formula & space group & system & experimental value & functional & remark & result \\
\hline
ScCr6Ge6 & P6/mmm & (10-11) surface, 7.6 Å film & - & BEEF-vdW & doubtful: it includes the strain energy of another functional's geometry & surface energy σ 1.64 J/m² \\
Ag$_2$Zn$_5$Al & No. 139 & lithium at the zinc position (next to 4 Ag, 2 Al and 6 Zn), 1 in every 20 substituted & - & PET-MAD-S 1.6 (machine-learned potential) & - & substitution energy -0.62 eV \\
pyrochlore indium digermanate & - & sulfur at the oxygen position (2-fold site), 1 in every 28 substituted & undoped In2Ge2O7 (C2/m): band gap 4.43 eV & HLE17 & - & calculated widest DOS gap near the Fermi level E$_F$ 1.242 eV; calculated energy separation between the highest filled and lowest empty states 1.242 eV \\
PtSnTe & No. 29 & neutral tin vacancy defect, 24-atom supercell, elemental reference states & - & DFT (PBEsol) & - & E$_f$ 3.24 eV \\
TaNb5Ir2 & P-4m2 & - & - & BEEF-vdW & - & D(E) averaged from about 0.4 eV below to about 0.4 eV above E$_F$ 0.757 states/eV per atom \\
MnNiSn & No. 216 & aluminum at the nickel position, 1 in every 8 substituted & - & DFT (PBEsol) & doubtful & D(E) averaged from about 0.4 eV below to about 0.4 eV above E$_F$ 0.483 states/eV per atom \\
Ca$_2$Cu$_4$GaSi$_3$ & No. 115 & neutral calcium-on-copper antisite defect (site 1 of 3), cell size N$_{atoms}$ = 30 & - & r2SCAN meta-GGA & - & D(E) averaged from about 0.4 eV below to about 0.4 eV above E$_F$ 0.362 states/eV per atom \\
BaFe2P2O8 & R-3 & - & - & CHGNet 0.3.0 (machine-learned potential) & - & bulk elastic modulus 48 GPa \\
Y$_5$CuGa$_4$ & No. 123 & (110)-oriented surface, film thickness 4.9 Å & - & HISS & doubtful: it includes the strain energy of another functional's geometry & surface energy σ 1.08 J/m² \\
La$_2$Ni$_2$AsP & No. 187 & (11-20)-oriented surface, film thickness 4.1 Å & - & HSE06 hybrid DFT & - & calculated band gap 0.89 eV \\
Pt6Cu5 & P1 & - & - & r2SCAN meta-GGA & - & cell parameter a 4.676 angstrom; b-axis lattice constant 5.996 angstrom; lattice parameter c 6.006 angstrom \\
RbScHgBr$_6$ & No. 149 & (11-20)-oriented surface, film thickness 10.6 Å & - & HSEsol & - & calculated E$_g$ (direct) 3.223 eV \\
ScZrTaO$_6$ & No. 102 & (100)-oriented surface, film thickness 4.8 Å & - & TM & doubtful: it includes the strain energy of another functional's geometry & surface energy σ 1.29 J/m² \\
IrRh$_2$Co$_4$ & No. 12 & (100)-oriented surface, film thickness 8.5 Å & - & MACE-MPA-0 (machine-learned potential) & - & surface energy σ 2.25 J/m² \\
Zr3InC & C2/m & (100) surface, 9.7 Å film & - & HSE06 hybrid DFT & - & D(E) averaged from about 0.2 eV below to about 0.2 eV above E$_F$ 0.516 states/eV per atom \\
Rb$_4$GeO$_4$ & No. 2 & - & - & r2SCAN meta-GGA & - & D$_{calc}$ 4.169 g/cc; average nearest-neighbor distance 2.212 angstrom; cell parameter a 6.892 angstrom; b-axis lattice constant 7.019 angstrom; lattice parameter c 9.368 angstrom; mean bond length at the Ge site for 4-fold coordination 1.786 angstrom \\
In$_2$PAs & No. 8 & neutral indium vacancy defect (site 2 of 8), cell size N$_{atoms}$ = 32 & - & r2SCAN meta-GGA & - & mean radial displacement of the defect's first coordination shell (positive outward) -0.197 angstrom; maximum displacement of a host atom from its unrelaxed position 0.375 angstrom \\
AgCu$_9$ & No. 123 & (110)-oriented surface, film thickness 5.5 Å & - & r2SCAN+D3(BJ)-ATM & - & calculated band gap 0.00 eV \\
MnPd14Au & P4/mmm & neutral Pd vacancy (site 2 of 5), 32-atom cell & - & r2SCAN meta-GGA & - & D(E) averaged from about 0.4 eV below to about 0.4 eV above E$_F$ 1.091 states/eV per atom; spin polarisation near the Fermi level -23.08 %; net spin magnetization integrated over the cell 17.38 Bohr magnetons; largest on-site spin moment 4.351 Bohr magnetons \\
MgPtPd4 & Cmmm & (010) surface, 17.4 Å film & - & HSE06 hybrid DFT & - & calculated band gap 0.00 eV \\
LaPtSbO$_6$ & No. 149 & neutral platinum vacancy defect, cell size N$_{atoms}$ = 54 & - & DFT (PBEsol) & - & calculated widest DOS gap near the Fermi level E$_F$ 2.309 eV; calculated energy separation between the highest filled and lowest empty states 0.000 eV \\
BiAlO3 & P4mm & Sb substituting for Bi, 1 in 8 & - & DFT (PBEsol) & - & substitution energy 0.20 eV \\
WRu$_2$Zn & No. 225 & - & - & r2SCAN+SOC & - & calculated band gap 0.00 eV \\
VPt$_2$Se$_4$Te$_2$ & No. 12 & neutral tellurium vacancy defect, cell size N$_{atoms}$ = 27 & - & optB88-vdW & - & D(E) averaged from about 0.4 eV below to about 0.4 eV above E$_F$ 0.555 states/eV per atom; spin polarisation near the Fermi level 45.45 %; net spin magnetization integrated over the cell 4.491 Bohr magnetons; largest on-site spin moment 1.826 Bohr magnetons \\